DFT results

| formula | symmetry | functional | average energy of the filled Nb d states [eV] |
|---|---|---|---|
| Nb₇C₈ | No. 225 | DFT-r2SCAN | -4.37 |